Calculated properties

We ran r2SCAN+rVV10 on MoOCl4 adsorbed on a full inhibitor layer of 3-hexyne (bound by hexyne → C6H9* + ½ H2; 3.4 per nm²) on bare W(110) (1.48 nm² cell) (remark: the adsorbed precursor is ionized, so this holds only at about one per cell) and found that its minimum Cl(molecule)–H(inhibitor) distance is 2.59 angstrom, its z(Mo, precursor) − z(top heavy atom, undisturbed layer) is 2.6 angstrom and its net Bader charge of the adsorbed molecule is -0.80 e. When MoCl5 adsorbed on a full inhibitor layer of aniline (bound by aniline + OH* → C6H6N* + H2O; 4.2 per nm²), less one molecule per cell, on Cu2O(100) with 5.6 bridging OH per nm² (a model of copper's native oxide) (1.43 nm² cell) is calculated with r2SCAN+rVV10 (remark: the adsorbed precursor is ionized, so this holds only at about one per cell), the minimum Cl(molecule)–H(inhibitor) distance is 2.49 angstrom, the shortest Cl–H distance between the molecule and the surface (Cl in the molecule, H in the surface) is 2.20 angstrom, the z(Mo, precursor) − z(top heavy atom, undisturbed layer) is -0.9 angstrom and the net Bader charge of the adsorbed molecule is -0.89 e. We ran r2SCAN+rVV10 on MoCl5 adsorbed on a full inhibitor layer of pivalic acid (bound by tBuCOOH → C5H9O* + O* + ½ H2; 2.6 per nm²) on bare molybdenum(110) (lateral cell area: 1.54 nm²) (remark: it binds more strongly between the inhibitors; the adsorbed precursor is ionized, so this holds only at about one per cell) and found that its minimum Cl(molecule)–H(inhibitor) distance is 2.62 angstrom, its z(Mo, precursor) − z(top heavy atom, undisturbed layer) is 2.8 angstrom and its net Bader charge of the adsorbed molecule is -0.61 e. We ran r2SCAN+rVV10 on MoCl5 adsorbed on a full inhibitor layer of aniline (bound by aniline → C6H6N* + ½ H2; 4.5 per nm²), less one molecule per cell, on bare TiN(100) (1.78 nm² cell) (remark: the adsorbed precursor is ionized, so this holds only at about one per cell) and found that its minimum Cl(molecule)–H(inhibitor) distance is 2.71 angstrom, its z(Mo, precursor) − z(top heavy atom, undisturbed layer) is 1.1 angstrom and its net Bader charge of the adsorbed molecule is -0.81 e.